Computed values

- beta-Si3N4 in P63/m, Pb substituting for Si, charge -2, atom: N with 2 Si at 1.62 Å, 1.8 Å from the defect: PBEsol ΔSCF on r2SCAN geometries (remark: such values missed their lab check) N 1s core-level shift relative to the same site in the perfect crystal -3.40 eV, N 1s core-level binding energy shift relative to the average over N sites in the perfect crystal -3.69 eV
- hydroxylated monoclinic HfO2 (001) slab, 7.6 bridging OH per nm², 3.8 OH per nm² replaced by Cl, reaction OH(surface) + 1/2 Cl2(g) → Cl(surface) + 1/2 O2(g) + 1/2 H2(g), 1.05 nm² cell: rev-vdW-DF2//r2SCAN+rVV10 (remark: not checked against measurements) mean reaction energy between zero coverage and this coverage 1.57 eV
- free pair of neutral phosphorus and tantalum atoms, lowest electronic state found, relative to the separate atoms: scalar-relativistic r2SCAN (remark: not checked against measurements) pair potential V(r) at r = 0.25 Å 10188.0 eV, pair potential V(r) at r = 0.3 Å 6472.3 eV, pair potential V(r) at r = 0.35 Å 4326.3 eV, pair potential V(r) at r = 0.4 Å 3004.7 eV, pair potential V(r) at r = 0.45 Å 2134.6 eV, pair potential V(r) at r = 0.5 Å 1535.0 eV
- reaction CH3C(CH2)CH2* → tmm* + H* on Si-terminated tetragonal WSi2(112), tmm: trimethylenemethane: RPBE//rev-vdW-DF2 (remark: not checked against measurements) reaction energy with each species adsorbed separately -0.29 eV